Calculated properties

| compound | space group | functional | energy of mixing from Hg3As2Cl2 and Hg3P2Cl2 in the P-1 structure [meV/atom] |
|---|---|---|---|
| Hg6As3PCl4 | P1 | HSE06+D3 | 2.886 |